[DFT-PBEsol] ScPdAl5 (P4/mmm): volume per atom = 17 Å³ per atom
[DFT-r2SCAN] ZnCs2F4 (I4/mmm): ΔEf = -2.8 eV per atom
[optB86b-vdW] ordered Sn0.5Ge0.5F2 (P2/c): magnetic moment = 0.0 μB/atom
[DFT-PBEsol] Cd2MgLi3P3 (Imm2): ΔEf = -0.6 eV per atom
[phonons alone in PBEsol, at 300 K] YLuSb2 (P4/mmm): electron mean free path at room temperature = 27.8 nm
[DFT-r2SCAN] AgPd2H2 (P-3m1): density = 9.79 g/cc, energy relative to competing phases = 15 meV per atom, cohesive energy of the solid = 3.23 eV per atom, density of states at the Fermi energy = 0.24 per eV per atom
[DFT-PBEsol] Cd3SrGe (I4mm): electron-phonon-coupling-weighted log-average phonon energy = 10.2 meV, twice the first moment of the Eliashberg function α²F(ω) = 40 meV²
[DFT-r2SCAN] CaNiGe (Pnma): magnetic moment = 0.0 μB/atom
[DFT-r2SCAN] lutetium oxysulfide (P-3m1), temperature: 300, carriers: holes, doping: 19: POP share of the total hole scattering rate at room temperature (pure crystal) = 82 %, hole deformation potential = 3.7 eV, AMSET input high-frequency relative permittivity = 4.9, total (electronic + ionic) dielectric constant passed to AMSET = 13.7, effective energy of the polar optical phonons = 54 meV, longitudinal elastic modulus (AMSET input) = 235 GPa
[DFT-r2SCAN] PbLi2SiO4 (Pmn21): energy relative to competing phases = 26 meV per atom
[a calculation of effective masses (r2SCAN on HSE06+D3's structure, without spin-orbit coupling)] CuSi2I3 (P-3m1): mean hole effective mass mh* = 1.66 m_0, electron DOS mass = 1.30 m_0, smallest principal value of the conduction-band effective mass tensor = 0.21 m_0, heaviest principal electron mass = 40.47 m_0, splitting between the lowest and next conduction bands at the conduction band minimum = 0.04 eV, DOS effective mass md* for holes = 2.20 m_0
[DFT-PBE] SrNi2Si2 (I4/mmm), wavelength: 800, thickness: 10: minimum ħω_p over polarizations = 5.06 eV, reflectance at 800 nm = 63 %, plasmonic FOM (−Re ε/Im ε) at 800 nm = 0.88, perceptual lightness L* = 69, a* (+ red, − green) = 4, yellowness (b*) = -4
[DFT-r2SCAN] bismuth arsenate (I41/amd): theoretical electronic band gap = 4.0 eV
[an independent-particle absorption spectrum (r2SCAN+rVV10, shifted to HSE06's gap)] BeNa2K2P2 (R-3m): electronic contribution to the relative permittivity at the independent-particle level = 4.86, polarization anisotropy of the absorption onset = 0.17 eV, theoretical energy of the absorption threshold above the fundamental gap = 0.92 eV
[DFT-r2SCAN] RhCuBa2N2 (Pmmm): r2SCAN resistivity of a square wire of width 8 nm at room temperature = 7.2 μΩ-cm
[r2SCAN+D4] LaIO4 (Pc): static dielectric constant κ = 15
[DFT-HSE06] lithium tetrafluoroaluminate (Cmc21): theoretical electronic band gap = 9.7 eV
[DFT-r2SCAN] CaRbAs (P4/nmm): optical dielectric constant calculated with r2SCAN = 5.21
[DFT-r2SCAN] AuNa2As (Cmcm): volume per atom = 22 Å³ per atom
[r2SCAN+rVV10] NbS2Cl2 (C2/m): density = 3.50 g/cc, energy relative to competing phases = -52 meV per atom, cohesive energy of the solid = 4.39 eV per atom; vs experiment: density 3.45 g/cm³ (monoclinic, X-ray density)
[DFT-r2SCAN] lead molybdate (Pmn21): magnetic moment = 0.0 μB/atom
[DFT-r2SCAN] MgCa3Ge5O14 (P321) (remark: without LO-TO splitting): highest-frequency Γ mode without LO–TO splitting = 840 cm-1
[DFT-r2SCAN] SnPbNiSr (Cmcm): theoretical electronic band gap = 0.0 eV
[DFT-r2SCAN] kappa-Co3AlC (Pm-3m): ΔEf = -0.1 eV per atom